{"compound": "Ru8Ge2BP", "space_group": "I4mm", "method": "PET-OMat-S (machine-learned potential)", "remark": "doubtful: the cell and its end members may not have kept one structure", "enthalpy of mixing ΔH_mix from the P4mm end members Ru₄GeP and Ru₄GeB [meV atom⁻¹]": 6.107}